Computed values

Q: What does r2SCAN give for orthorhombic EuGa₂Se₄ [Fddd]?
A: The m_spin(Eu) is 6.89 Bohr magnetons.